First-principles data

Formula	Space group	Case	Method	Remark	Result
Ta2O5 glass	-	reaction Ta-O + NH3 → Ta-NH2 + H-O of one molecule with one Ta-O bond, local geometry of one site selected for a low transition state: Ta–O 2.04 Å, Ta–O–Ta 110°, 6 O nearest neighbours at the attacked Ta, 2 Ta at the leaving O	r²SCAN+rVV10	a learned potential made the glass; other bonds change too; the attacked bond doesn't fully break	ZPE correction to the barrier measured from the separated reactants (free gas and empty glass) 0.06 eV; ZPE correction to the reaction energy (from the gas-phase molecule and pristine glass) 0.10 eV
ordered Ga0.125Al0.875N	Cm	point defect Ti_Ga, atomically ordered alloy	r²SCAN with HSE06 band edges	such peaks were too low in GaN; this method missed its lab check on levels	PL peak position for radiative hole capture by the 0 charge state 3.04 eV
Ca-doped polar orthorhombic ZrO2 (Pca2₁) with Ca on 3.12% of cation sites and charge-compensating vacancies on 1.56% of O sites	-	(111)-oriented film at -2% epitaxial strain, biaxial, one Zr31CaO63 special quasirandom structure, uniform switching through the Pbcm phase, oxygen ions passing through the cation planes	DFT (LDA)	not checked against measurements	transition-state energy for polarization switching, relative to the initial polar state 119.8 meV per formula unit; energy of the polarization-reversed state with respect to the starting state, for a fixed dopant arrangement 0.2 meV per formula unit; spontaneous polarisation along c, taken as half the switched charge 64.2 μC/cm2
elementary step cyclo[CH2CH2CH2CH2CHCH]* → cyclo[CH2CH2CH2CHCHCH]* + H* on the W(110) surface	-	-	harmonic transition-state theory on r²SCAN+rVV10//rev-vdW-DF2	the same calculation in rev-vdW-DF2 missed its lab check on barriers	log10 of the forward rate constant in s⁻¹ at 200 °C 11.2; log10 of the forward rate constant in s⁻¹ at 300 °C 11.5; log10 of the forward rate constant in s⁻¹ at 400 °C 11.8; log₁₀(k_−1/s⁻¹), reverse step, per site with θ = 1 for each reacting adsorbate, T = 300 °C 5.1; reactive sticking coefficient at 300 °C (log10) 0.0
SiCl3OCH(CH2N(CH3)2)(CH3)/δ-Ni2Si(100) (Ni-terminated, cell axes b < a < c)	-	-	detailed balance with unit sticking on r²SCAN+rVV10//rev-vdW-DF2	the same calculation in rev-vdW-DF2 missed its lab check on binding energies	log10 of the thermal desorption rate constant k_des in s⁻¹ at 200 °C -1.6; log10 of the thermal desorption rate constant k_des in s⁻¹ at 300 °C 1.9; log10 of the thermal desorption rate constant k_des in s⁻¹ at 400 °C 4.3
gaseous SnMe2(OMe)⁺	-	singlet, cation of: methoxodimethyltin	ωB97X-D3(BJ)	-	Sn–C distance (center to ligand) 2.087 angstrom; tin–oxygen distance 1.898 angstrom; C–Sn–C angle 137 °; smallest angle subtended at tin by its carbon and oxygen neighbours 109 °; θ_max(C–Sn–O) 115 °
wurtzite Al0.75Sc0.25N with La on 16.7% of the cation sites	-	(0001) film at 0% biaxial strain, one quasi-random Al28Sc12La8N48 cell	DFT-PBEsol	the same calculation in r2SCAN+rVV10 missed its lab check	high-frequency relative permittivity ε_∞ perpendicular to c 6.25; ε_zz^∞ (z ∥ c) 6.39
gas-phase ion-pair formation e⁻ + In(SiMe3)Cl2 → In(SiMe3)Cl⁺ (rearranged) + Cl⁻ + e⁻	-	-	PBE0-D3(BJ)//ωB97X-D3(BJ)	not checked against measurements	0 K thermochemical threshold energy 5.41 eV
cleavage of the Fe(C4H6)(CO)2–CO bond in gas-phase Fe(C4H6)(CO)3	-	ligand: butadiene	B2GP-PLYP-D3(BJ)//ωB97X-D3(BJ)	not checked against measurements; the double hybrid and the other functionals disagree; a ground state's spin is unsure; spin-contaminated	ΔE_diss(0 K) 3.44 eV
a-SiO2 (4.1 OH/nm²)	-	etch step (*O)2SiCl2 + HCl(g) → (*O)SiCl3 + *OH (HCl breaking the Si-O back bond; once the site has reacted with 1 HCl), reacting Si: initial d(Si-O) = 1.60, 1.61 Å, d(Si-Cl) = 2.03, 2.04 Å, 1.61 Å bond broken, 1.45 nm² supercell	r²SCAN+rVV10	one patch of a glass that a learned potential made; one site of one small amorphous model; the surface is metastable, as it has a lower form; charges from the smooth valence density	net atomic charge of the reacting Si in the TS from Bader analysis 3.01 e; net atomic charge of the reacting O in the TS from Bader analysis -1.55 e; net atomic charge of the reacting Cl in the TS from Bader analysis -0.64 e; net atomic charge of the reacting H in the TS from Bader analysis 0.61 e
Hf0.25Zr0.75O2 in the polar orthorhombic phase (space group Pca2_1, No. 29) with uncompensated V_O on 1.56% of O sites	-	0 GPa, one Zr24Hf8O63 quasirandom supercell, spatially uniform +P to −P switching, cross-plane oxygen motion through Pbcm	r²SCAN+rVV10	-	volume per cation site at the transition state 32.65 Å^3; calculated electronic band gap (at the transition state) 2.03 eV
the reaction Ru(CH2CCH2)* → Ru* + CH2CCH2* on Ru(0001)	-	-	harmonic transition-state theory on RPBE//rev-vdW-DF2	-	log10 of the forward rate constant in s⁻¹ at 200 °C 10.7; log10 of the forward rate constant in s⁻¹ at 300 °C 11.2; log10 of the forward rate constant in s⁻¹ at 400 °C 11.5; log₁₀(k_−1/s⁻¹), reverse step, per site with θ = 1 for each reacting adsorbate, T = 300 °C 10.1
clean CoSi2(111) surface with Si–Co–Si trilayer termination	-	surface Co atom (bonded to 7 Si, and to Si of the adsorbate; 0.4 Å below the adsorbate-free surface's top heavy atom) beside reacted SiH3(NiPr2) (split into C6H16NSi (on Co and Si) and H (on Co and Si)), coverage 0.91 × 10¹⁴ cm⁻²	RPBE ΔSCF on r²SCAN+rVV10 geometries	its lab check passed, but had no case like this; other products may be lower	binding energy offset of the cobalt 2p3/2 photoemission peak from the substrate's own peak 0.11 eV
C + Re system (two neutral atoms in free space)	-	lowest-energy state found, zero impact parameter, as a function of c.m. collision energy	scalar-relativistic CCSD(T)	not checked against measurements	minimum interatomic separation R_min in a collision at 300 eV 0.641 angstrom; minimum interatomic separation R_min in a collision at 1000 eV 0.4406 angstrom; minimum interatomic separation R_min in a collision at 3000 eV 0.2932 angstrom
amorphous Al2O3 with 7.2 OH per nm²	-	reaction MoCl5 → MoCl4* + Cl* at a full inhibitor layer of CF3C2H4SH (bound by CF3C2H4SH + OH* → C3H4SF3* + H2O; 2.7 per nm²), 1.11 nm² cell	HSE06-D3(BJ)//r²SCAN+rVV10	not checked against measurements; a product has no bond to the surface, and might desorb; a surface atom is drawn up, over an unknown barrier; one patch of a glass that a learned potential made; other bonds change too; the slab has a lower form	final-state energy with products adsorbed, relative to reactants at infinite separation -2.05 eV
MoOCl2* → MoOCl* + Cl* on the Si-terminated Mo5Si3(110) surface	-	-	optB88-vdW//rev-vdW-DF2	this method puts whole depositions too far uphill	energy of reaction with all species adsorbed separately -0.17 eV
CCl2Br⁺ + I + 2e⁻ channel in electron ionization of gaseous CCl2BrI	-	-	r²SCAN-D4//ωB97X-D3(BJ)	-	0 K thermochemical threshold energy 9.37 eV
gaseous AlBr3(PMe3)	-	name: tribromo(trimethylphosphine)aluminium	r²SCAN-D4//ωB97X-D3(BJ)	not checked against measurements	ionisation energy (vertical) 9.01 eV; adiabatic ionization potential 8.73 eV; adiabatic EA 0.30 eV; anion vertical electron detachment energy (VEDE) 1.76 eV
H interstitial in amorphous In-Zn-O (In:Zn = 1:2)	-	156-atom supercell, sample 6, E_F at the CBM, referenced to ½H2	DFT-r2SCAN	a learned potential made the glass; not checked against measurements	min. E_f over sites (charge state +1) -1.32 eV; E_form at the most stable site (q = -1, hydride only for q = -1) 0.87 eV
(-111)-oriented monoclinic ZrO2 after surface hydroxylation (4.5 × 10¹⁴ OH/cm² in bridging sites)	-	reacted B2H6 (rearranged), coverage 0.75 × 10¹⁴ cm⁻²	r²SCAN on r²SCAN+rVV10 geometries	other products may be lower	vacuum-level shift upon adsorption (vs. the adsorbate-free surface) 0.22 eV
MoSi2	I4/mmm	C11b structure, in shear on (013) along [100], other stresses relaxed	DFT-r2SCAN	-	smallest molybdenum–silicon separation at maximum stress between atoms that were neighbours at zero strain 2.47 angstrom; longest Mo-Si distance at maximum stress among pairs that are neighbours in the undeformed lattice 2.98 angstrom; d_min(Si–Si) at peak stress (neighbor pairs of the unstrained lattice) 2.42 angstrom; length of the longest original Si–Si bond at the stress maximum 2.85 angstrom
silylation channel of the gas-phase BBr3 + SiH4 reaction leading to BBr2SiH3 + HBr	-	-	transition-state theory with Eckart tunneling on PW6B95-D3(BJ)//ωB97X-D3(BJ)	not checked against measurements	log10 k_HPL at 100 °C (k in cm³/molecule/s) -33.2; log10 k_HPL at 200 °C (k in cm³/molecule/s) -28.8; log10 k_HPL at 300 °C (k in cm³/molecule/s) -25.9; log10 k_HPL at 400 °C (k in cm³/molecule/s) -23.9
a-HfO2 (6.7 OH/nm²)	-	reaction O-H* + Hf(NMe2)4 → O-Hf(NMe2)3* + HNMe2 (Hf(NMe2)4 = tetrakis(dimethylamido)hafnium) at a full inhibitor layer of hexanethiol (bound by HexSH + OH* → C6H13S* + H2O; 4.2 per nm²), lateral cell area 1.19 nm², under 10 Pa of gas	transition-state theory on ωB97M-V//r²SCAN+rVV10	not checked against measurements; a higher saddle may lie on the way; from a constrained structure, not a true saddle; one patch of a glass that a learned potential made; the top may be a constrained point on the way into the layer; with estimated vibrations	lg(r_net / s⁻¹) per site, competing pathways excluded, T = 150 °C -28.0; lg(r_net / s⁻¹) per site, competing pathways excluded, T = 250 °C -24.2; lg(r_net / s⁻¹) per site, competing pathways excluded, T = 350 °C -21.6
5-layer stack of WS2 in AbA BcB CaC AcA CbC stacking	-	stacking sequence read from the bottom up, capital letters denote anions	HSE06 on r²SCAN+rVV10 geometries	not checked against measurements	calculated electronic band gap 1.64 eV